Computed values

Task: estimate the r²SCAN result for Li3SbTe4 (Pmm2, #25) (remark: doubtful: it includes the strain energy of another functional's geometry).
Answer: relative energy vs. I-42m ordering 112.7 meV per atom

Q: What does PW91 give for ordered Hf0.75Zr0.25O2 (P-1, #2) (remark: doubtful: it includes the strain energy of another functional's geometry)?
A: The relative energy vs. I-42m ordering is -0.195 meV per atom.